Computed values

compound  case  theory  result
bare molybdenum(110)  tricarbonyl(cycloheptatriene)molybdenum adsorbed on a full inhibitor layer of butylphosphonic acid (bound by BuPO3H2 → PC4H10O3* + ½ H2; 5.9 per nm²), A = 1.54 nm² per cell  r2SCAN+rVV10  minimum molecule–inhibitor H–H distance 2.27 Å; height of the precursor Mo atom above the topmost heavy atom of the undisturbed layer 3.7 Å; total Bader charge of the adsorbed molecule -0.13 e
bare ruthenium(0001)  (cyclopentadienyl)tris(dimethylamido)hafnium adsorbed on a full inhibitor layer of acetylacetone (enol) (bound by Hacac → C5H7O2* + ½ H2; 2.5 per nm²), A = 1.57 nm² per cell  r2SCAN+rVV10  minimum molecule–inhibitor H–H distance 2.00 Å; height of the precursor Hf atom above the topmost heavy atom of the undisturbed layer 0.3 Å; total Bader charge of the adsorbed molecule 0.03 e
bare tungsten(110)  bis(tert-butylimido)bis(dimethylamido)molybdenum adsorbed on a full inhibitor layer of pyridine (bound by pyridine → C5H4N* + ½ H2; 4.7 per nm²), A = 1.48 nm² per cell  r2SCAN+rVV10  minimum molecule–inhibitor H–H distance 2.03 Å; height of the precursor Mo atom above the topmost heavy atom of the undisturbed layer 4.0 Å; total Bader charge of the adsorbed molecule 0.00 e
bare TiN(100) surface  bis(ethylbenzene)molybdenum adsorbed on a full inhibitor layer of ethanol (bound by EtOH → C2H5O* + ½ H2; 6.7 per nm²), less one molecule per cell,, A = 1.78 nm² per cell  r2SCAN+rVV10  minimum molecule–inhibitor H–H distance 2.11 Å; height of the precursor Mo atom above the topmost heavy atom of the undisturbed layer 2.5 Å; total Bader charge of the adsorbed molecule 0.09 e